First-principles data

r2SCAN predicts that Si_i near the SiO2/Si3N4 interface (1.8 Å into the amorphous SiO2 from interface 1, bonded to 1 N + 2 O + 1 Si at charge +2, bonded to 2 O + 2 Si at charge 0) (remark: one site in one model; a metastable level in HSE06; includes a wider rearrangement of the stack; the defect moves or rebonds away from this site; the same calculation in HSE06 missed its lab check) has a +1/0 CTL referenced to the VBM of amorphous Si3N4 of 0.75 eV.